Simulation summary

SnSb3Te6 (space group Cm) was studied in r2SCAN+rVV10, where its field gradient Vzz (Sn) equals 1.28 ×10²¹ V/m² and its field gradient's asymmetry (Sn) equals 0.72. Within r²SCAN, Ti3Mo2Ga intermetallic (space group Cmmm) is found to have a field gradient Vzz (Ga) of -1.03 ×10²¹ V/m², a field gradient's asymmetry (Ga) of 0.68, a quadrupole coupling size (Ga) of 4.26 MHz and a highest NQR line (Ga) of 2.29 MHz. Within r²SCAN, Ti4InC2Bi (space group P-6m2) is found to have a field gradient Vzz (Bi) of -58.9 ×10²¹ V/m², a field gradient's asymmetry (Bi) of 0.00, a quadrupole coupling size (Bi) of 601 MHz and a highest NQR line (Bi) of 100 MHz. Within r2SCAN+U, radium manganese fluoride (RaMn2F6) (space group P-31m) is found to have a field gradient Vzz (F) of -3.15 ×10²¹ V/m² and a field gradient's asymmetry (F) of 0.53. Within r2SCAN+rVV10, Eu2AsI (space group R-3m) is found to have a field gradient Vzz (Eu) of 5.06 ×10²¹ V/m², a field gradient's asymmetry (Eu) of 0.00, a quadrupole coupling size (Eu) of 111 MHz, a highest NQR line (Eu) of 33.2 MHz, a field gradient Vzz (As) of 2.80 ×10²¹ V/m² and a field gradient's asymmetry (As) of 0.00. Ti3MnCo4 intermetallic (space group R-3m) was studied in r²SCAN, where its field gradient Vzz (Mn) equals 0.27 ×10²¹ V/m², its field gradient's asymmetry (Mn) equals 0.00, its quadrupole coupling size (Mn) equals 2.14 MHz and its highest NQR line (Mn) equals 0.641 MHz. Ti2TaW6 intermetallic (space group C2/m) was studied in r²SCAN, where its field gradient Vzz (Ti) equals -1.27 ×10²¹ V/m², its field gradient's asymmetry (Ti) equals 0.83, its quadrupole coupling size (Ti) equals 7.57 MHz, its highest NQR line (Ti) equals 1.50 MHz, its field gradient Vzz (Ta) equals 10.7 ×10²¹ V/m² and its field gradient's asymmetry (Ta) equals 0.51. rubidium silver cadmium fluoride (Rb2AgCdF6) (space group I4/mmm) was studied in r²SCAN, where its field gradient Vzz (Cd) equals -8.06 ×10²¹ V/m² and its field gradient's asymmetry (Cd) equals 0.00. Within r2SCAN+rVV10, SnGe2TeSe2 (space group Cmc2_1) is found to have a field gradient Vzz (Sn) of 5.98 ×10²¹ V/m², a field gradient's asymmetry (Sn) of 0.25, a field gradient Vzz (Ge) of -4.50 ×10²¹ V/m², a field gradient's asymmetry (Ge) of 0.52, a quadrupole coupling size (Ge) of 21.3 MHz and a highest NQR line (Ge) of 3.47 MHz. Within r²SCAN, AcRh2Sn (space group R-3m) is found to have a field gradient Vzz (Ac) of -37.7 ×10²¹ V/m², a field gradient's asymmetry (Ac) of 0.00, a field gradient Vzz (Rh) of 8.02 ×10²¹ V/m², a field gradient's asymmetry (Rh) of 0.00, a field gradient Vzz (Sn) of 15.7 ×10²¹ V/m² and a field gradient's asymmetry (Sn) of 0.00. Within r²SCAN, La2GdMg3Pt2Au (space group Amm2) is found to have a field gradient Vzz (La) of -3.67 ×10²¹ V/m², a field gradient's asymmetry (La) of 0.89, a quadrupole coupling size (La) of 18.3 MHz, a highest NQR line (La) of 3.58 MHz, a field gradient Vzz (Gd) of -7.31 ×10²¹ V/m² and a field gradient's asymmetry (Gd) of 0.41. LaSc2Pd (space group P4/mmm) was studied in r²SCAN, where its field gradient Vzz (La) equals -9.33 ×10²¹ V/m², its field gradient's asymmetry (La) equals 0.00, its quadrupole coupling size (La) equals 46.5 MHz, its highest NQR line (La) equals 9.96 MHz, its field gradient Vzz (Sc) equals 1.47 ×10²¹ V/m² and its field gradient's asymmetry (Sc) equals 0.00.